Computed values

Within HSE06 on r2SCAN geometries, a Ga atom (bonded to 4 O; 3.67 Å from the defect) at an O vacancy (charge 0; the missing O was bonded to 1 In, 2 Ga and 1 Zn; nearest metals Zn at 1.5 Å, Ga at 1.7 Å, Ga at 2.3 Å, In at 2.4 Å and Ga at 3.7 Å) in amorphous InGaZnO4 with a low mass density of 5.53 g cm⁻³ (remark: such values missed their lab check; a learned potential made the glass) is found to have a quadrupole coupling C_Q of ⁷¹Ga of -20.1 MHz.